Ge(111) with each top-layer Ge atom bearing one H, reaction Ge-H* + ZnEt2 → Ge-ZnEt* + C2H6 (ligand exchange on a hydrogen-ended surface), 1.25 nm² slab cell | transition-state theory on RPBE//r²SCAN+rVV10 (remark: not checked against measurements) | log10 of the gas-surface reaction rate in s⁻¹ per free site at a reactant gas pressure of 1 Torr and 100 °C: -18.4 | log10 of the gas-surface reaction rate in s⁻¹ per free site at a reactant gas pressure of 1 Torr and 200 °C: -14.3 | log10 of the gas-surface reaction rate in s⁻¹ per free site at a reactant gas pressure of 1 Torr and 300 °C: -11.6 | log10 of the gas-surface reaction rate in s⁻¹ per free site at a reactant gas pressure of 1 Torr and 400 °C: -9.7
NbF$_5$* → NbF$_4$* + F* on Cl-precovered, Si-terminated NbSi$_2$(10-12) (7.8 Cl/nm²), simulation cell of 1.53 nm² in the surface plane | RPBE//rev-vdW-DF2 (remark: the layer has a lower arrangement that the search missed; the surface itself rearranges; counts from the reactant's rearranged layer; it binds differently on the clean surface) | change in apparent activation energy relative to the clean surface, both measured from the gas phase: 0.63 eV
HfB2 in P6/mmm, AlB2-type structure, in shear on (0001) along [2-1-10], other stresses relaxed | RPBE | Cauchy shear stress at 1.4% shear strain: 3.48 GPa | Cauchy shear stress at 3.5% shear strain: 8.63 GPa | Cauchy shear stress at 7% shear strain: 16.8 GPa | Cauchy shear stress at 10.5% shear strain: 24.1 GPa | Cauchy shear stress at 14% shear strain: 30.2 GPa | Cauchy shear stress at 17.5% shear strain: 34.9 GPa
cubic GaP, Ge at the P position, charge 0, spin 1/2, about C1 symmetry, nucleus: P with 4 Ga at 2.35 to 2.37 Å, 3.83 Å from the atom with the most spin | PBEsol on HSE06 geometries (remark: sensitive to the k-mesh; the isotropic part lacks core polarization; in a test radical the isotropic part was over 25% off the all-electron value) | isotropic ³¹P hyperfine coupling constant: 11.6 MHz | ³¹P anisotropic hyperfine coupling constant b (A∥ = a + 2b): 10.4 MHz
clean Ru(0001) surface, C atom (bonded to H, 2 C and Hf, and to Ru of the surface) of intact adsorbed Hf(MeCp)2Me(OMe), adsorbed at an areal density of 0.63/nm² | r²SCAN+rVV10 (remark: partly dissociated, with a bond stretched by over 18%; at best metastable, as a reacted form is lower) | length of the C–H bond: 1.12 Å | r(C-C): 1.43 Å | length of the C–Hf bond: 2.45 Å | C–Ru bond length to the surface: 2.53 Å | z − z(top heavy atom of the adsorbate-free surface): 2.6 Å
monoclinic HfO$_2$, Zr–Zr complex ($\mathrm{Zr_{Hf}}$–$\mathrm{Zr_{Hf}}$), total magnetic moment 0 μB for q = 0 and 1 μB for q = -1 | HSE (remark: from an extrapolated curve; such barriers missed their lab check, and real ones can be far lower) | classical thermal barrier for electron capture from the 1D configuration-coordinate model, starting charge state 0: 0.10 eV | Marcus electron-capture barrier, q = 0: 0.11 eV
GaN(10-10), with one F on each top Ga and one H on each top N, surface Ga atom (bonded to 3 N, and to Cl of the adsorbate; 1.6 Å below the adsorbate-free surface's top heavy atom) beside reacted HfCl4 (turned into Cl4FHf (with F from the slab, on F and Ga)), adsorbed at an areal density of 1.01/nm² | r²SCAN ΔSCF on r²SCAN+rVV10 geometries (remark: its lab check passed, but had no case like this; its calibration, in a metal, may not carry over; other products may be lower) | BE(Ga 2p3/2) relative to E$_{vac}$ of the surface prior to adsorption (single-line experimental calibration): 1124.12 eV
gaseous RuO2F2, name: difluorodioxoruthenium | binary-encounter-Bethe (BEB) theory on G0W0 levels//ωB97X-D3(BJ) (remark: not checked against measurements) | ⟨σ$_{ion}$ v⟩ for Maxwellian electrons at kT_e = 2 eV: 5.6e-17 m³/s | ⟨σ$_{ion}$ v⟩ for Maxwellian electrons at kT_e = 3 eV: 7.1e-16 m³/s | ⟨σ$_{ion}$ v⟩ for Maxwellian electrons at kT_e = 5 eV: 6.7e-15 m³/s | ⟨σ$_{ion}$ v⟩ for Maxwellian electrons at kT_e = 10 eV: 4.6e-14 m³/s
fluorinated monoclinic ZrO2(-111), with 18.0 F per nm², reaction Zr(CH3CN)2* + 4 F* → Zr vacancy + ZrF4(CH3CN)2(g) at a top Zr atom (originally bonded to 6 F; already out on the surface, 6.4 Å from its lattice site), in a rebuilt form of the surface, 1.33 nm² cell | ωB97M-V//r²SCAN+rVV10 (remark: not checked against measurements; a state may be metastable; includes a rearrangement of the surface; the surface has many rebuilt forms, and lower ones may exist; the surface is metastable, as it has a lower form) | energy change on desorption of the etch product: 4.27 eV
amorphous In-Ga oxide (In:Ga = 3:1), O atom (bonded to 2 In and 2 Ga; 2.52 Å from the defect) at an O vacancy holding one H (charge +1; as H on metal; the missing O was bonded to 3 In and 1 Ga; nearest metals In at 2.1 Å, Ga at 2.2 Å, In at 2.2 Å, In at 2.5 Å and In at 3.4 Å) | LAK on r²SCAN geometries (remark: such values missed their lab check; a learned potential made the glass) | ¹⁷O C_Q: 1.70 MHz
one C atom on free-standing graphene with a single C vacancy whose 3 rim atoms are replaced by N, where it lands | HSE06-D3(BJ) on r²SCAN+rVV10 geometries | net spin magnetic moment μ$_s$: 1 μ_B
In-Ga-Zn oxide (amorphous, 1:3:2 metal atomic ratio), Ga atom (with a share of the trapped electrons; neighbours O at 1.89, 1.89 and 1.91 Å; nearest metal Ga at 2.38 Å; 1.74 Å from the defect) at an O vacancy holding one H (charge -1; as H on metal; the missing O was bonded to 2 Ga and 1 Zn; nearest metals Ga at 1.5 Å, Ga at 1.7 Å, Zn at 2.3 Å, Ga at 3.2 Å and Ga at 3.3 Å) | r²SCAN (remark: such values missed their lab check; a learned potential made the glass; metals trap two of the electrons, and in HSE06 such forms are almost never as stable as charge +1) | ⁷¹Ga quadrupolar coupling constant C_Q: -24.4 MHz | EFG tensor asymmetry: 0.23
orthorhombic Pca2_1 ZrO$_2$:Sc (6.25% of cation sites) with compensating vacancies on 1.56% and additional uncompensated vacancies on 3.12% of the O sites, zero pressure, single Zr$_{30}$Sc$_2$O$_{61}$ SQS realization, lowest switching path found with all atoms free to move independently, 32 f.u. | HSE06 on r²SCAN+rVV10 geometries (remark: the saddle is unconfirmed) | theoretical band gap (at the transition state): 2.0 eV
In-Ga-Zn oxide (amorphous, 10:1:1 metal atomic ratio), In atom (bonded to 5 O; to 6 O without the defect; 2.53 Å from the defect) at an O vacancy (charge +2; the missing O was bonded to 4 In; nearest metals In at 2.3 Å, In at 2.5 Å, In at 2.5 Å, In at 3.1 Å and In at 3.6 Å) | r²SCAN (remark: not checked against measurements; a learned potential made the glass; without the cell's charged background, about 0.2 eV higher per unit of positive charge; with the core hole its sign may differ) | initial-state chemical shift of the In 1s binding energy from its mean in the defect-free film: 0.40 eV | initial-state In 1s core-level binding energy shift relative to the same atom in the defect-free structure: 0.01 eV
clean Rh(111) surface, band of the Rh-C stretch of CH2 bonded to C and Rh (one mode per cell) at the reacting site after the step ZnEt2 → ZnEt* + Et*, lateral cell size 1.0 nm² | r²SCAN+rVV10 (remark: the product may have lower forms) | mean internuclear distance r of the bonds taking part in the stretch: 2.083 Å | longitudinal interatomic force constant (Cartesian IFC) of the bond: 6.9 eV/Å²
β-Si$_3$N$_4$(0001) surface with 6.0 NH$_2$ and 6.0 NH groups per nm², C atom (in a molecule with no bond to the surface; bonded to 2 C and 2 Co) of intact adsorbed dicobalt hexacarbonyl tert-butylacetylene, adsorbed at an areal density of 0.67/nm² | r²SCAN ΔSCF on r²SCAN+rVV10 geometries (remark: not checked against measurements; less sure, as electrons probably drifted into a level that the hole pulls down) | core-level C 1s binding-energy shift (relative to C bonded to 2 C and 2 Co in gaseous CCTBA): -0.97 eV | final-state (screening) part of the C 1s shift (relative to C bonded to 2 C and 2 Co in gaseous CCTBA): -0.72 eV